First-principles data

NbRuBa2O6 (#123), uniaxial strain ε = +1% along [110] by HSE03 => net spin moment 0.1 μB/atom